1. lanthanum bismuth sulfide (LaBiS) (No. 129): r²SCAN V/N 28.2 Å^3/atom